PBEsol on r2SCAN geometries predicts that Ta on Zr's site in amorphous ZrB2 (mean over sites) (remark: not checked against measurements; a learned potential made the glass; some hops differ from the host atom's; sites were chosen for an easy hop of the host's atom) has an impurity–vacancy binding energy with a neighboring V_Zr (positive values mean attraction) of -0.07 eV and an activation energy of the vacancy hop relative to that of Zr itself (difference in barriers minus vacancy binding) of 0.88 eV.
r²SCAN predicts that substitutional lithium on an zirconium site in a-Ru50Zr50 (mean over sites) (remark: not checked against measurements; a learned potential made the glass; only 1 site gave a value; sites were chosen for an easy hop of the host's atom) has an impurity–vacancy binding energy with a neighboring V_Zr (positive values mean attraction) of -0.07 eV.
RPBE on r2SCAN geometries predicts that substitutional palladium on an zirconium site in a-Ni50Zr50 (mean over sites) (remark: not checked against measurements; a learned potential made the glass; only 1 site gave a value; sites were chosen for an easy hop of the host's atom) has an impurity–vacancy binding energy with a neighboring V_Zr (positive values mean attraction) of -0.21 eV and an energy barrier for hopping into an adjacent Zr vacancy of 0.52 eV.